## KCaTaS$_{4}$ (P2$_{1}$/m)
HSE results
theoretical band gap: 3.31 eV

## Ca$_{2}$Zn$_{2}$Al (Immm)
r²SCAN results
reflectance (450 nm): 58 %
reflectance (550 nm): 68 %
reflectance (633 nm): 70 %
reflectance (650 nm): 70 %